Computed values

Q: What does optB88-vdW//rev-vdW-DF2 give for *N2H4 → *NH2NH + *H on CH2CHCHCH2*-precovered Ru(0001), 2.0 CH2CHCHCH2* nm⁻² (in-plane cell area 1.02 nm²) (remark: the same calculation in rev-vdW-DF2 missed its lab check on clean surfaces' barriers; any barrier to entering the layer is left out)?
A: The E_TS − E(gas-phase reactant) is -0.40 eV.